{"formula": "RhCl(PF3)2* → Rh(PF3)2* + Cl* on Rh(111) already carrying 11.4 × 10¹⁴ Al adatoms/cm²", "case": "lateral cell area: 1.57 nm²", "xc": "harmonic transition-state theory on r2SCAN+rVV10//rev-vdW-DF2", "remark": "the same calculation in rev-vdW-DF2 missed its lab check on clean surfaces' barriers; the surface itself rearranges; the layer rearranges into a lower form than its reference; an adsorbed state may be short-lived; it may split as it lands; counts from the reactant's rearranged layer; the top may be too high, as its layer is in a higher form than the reactant's; the search may have missed a lower arrangement of the layer; the slab's lower magnetic state isn't used; may be too fast, as any rise to the separated fragments isn't counted", "log10 of the forward rate constant in s⁻¹ (200 °C)": 11.6, "log10 of the forward rate constant in s⁻¹ (300 °C)": 11.7, "log10 of the forward rate constant in s⁻¹ (400 °C)": 11.9}